Computed values

Crystal & Symmetry & Case & Functional & Remark & Result \\
\hline
(11$\bar{2}$0) As2 Cd1 Na4 surface & R$\bar{3}$m, no. 166 & 10.2 Å film & HSE06 & - & mean distance to the nearest neighbour 2.726 Å; distance between the film's outermost nuclei 7.721 Å; shortest distance between two atoms 2.486 Å \\
(110) C2 Hf2 N3 Zr3 surface & I4/mmm, no. 139 & 9.2 Å film & r2SCAN & - & mean distance to the nearest neighbour 2.206 Å; distance between the film's outermost nuclei 6.998 Å; shortest distance between two atoms 2.099 Å \\
FeSb2 & Pnnm & (001) surface, 7.8 Å film & PBEsol & doubtful & mean distance to the nearest neighbour 2.463 Å; distance between the film's outermost nuclei 6.177 Å; shortest distance between two atoms 2.430 Å \\
(100) Nb1 Se8 Ta1 surface & P422, no. 89 & 17.6 Å film & r2SCAN & - & mean distance to the nearest neighbour 2.570 Å; distance between the film's outermost nuclei 15.78 Å; shortest distance between two atoms 2.502 Å \\
Rb2TcBr2I4 & C2/m & (001) surface, 12.6 Å film & r2SCAN & - & mean distance to the nearest neighbour 2.826 Å; distance between the film's outermost nuclei 9.590 Å; shortest distance between two atoms 2.478 Å \\
(100) Cu2 Si2 U1 surface & I4/mmm, no. 139 & 3.9 Å film & PBEsol & - & mean distance to the nearest neighbour 2.436 Å; distance between the film's outermost nuclei 2.099 Å; shortest distance between two atoms 2.322 Å \\
(100) Au1 Cu2 S4 Si1 surface & I$\bar{4}$2m, no. 121 & 13.4 Å film & r2SCAN & - & mean distance to the nearest neighbour 2.189 Å; distance between the film's outermost nuclei 13.56 Å; shortest distance between two atoms 2.073 Å \\
C1 Ga1 Mo2 & - & film, in (10$\bar{1}$0) orientation,, about 8 Å thick, with Al for the outermost Ga & PBEsol & - & mean distance to the nearest neighbour 2.207 Å; height between the outermost atoms 6.670 Å; distance from a replaced site to the nearest atom of the rest of the film 2.696 Å \\
PtSe & P42/m & (101) surface, 9.6 Å film & r2SCAN & - & mean distance to the nearest neighbour 2.401 Å; distance between the film's outermost nuclei 8.957 Å; shortest distance between two atoms 2.331 Å \\
Ni2 S1 Se3 & C2/m, no. 12 & two-dimensional crystal, 2 layers & r2SCAN+D3(BJ) & - & mean distance to the nearest neighbour 2.312 Å; height between the outermost atoms 7.708 Å; mean spacing of the layers 5.001 Å \\
(11$\bar{2}$0) Cd1 In1 Sb1 Se1 surface & R3m, no. 160 & 13.4 Å film & HSE06 & - & mean distance to the nearest neighbour 2.684 Å; distance between the film's outermost nuclei 12.24 Å; shortest distance between two atoms 2.594 Å \\
TiRuPtAl & P4mm & (110) surface, 6.6 Å film & r2SCAN & - & mean distance to the nearest neighbour 2.556 Å; distance between the film's outermost nuclei 4.579 Å; shortest distance between two atoms 2.469 Å \\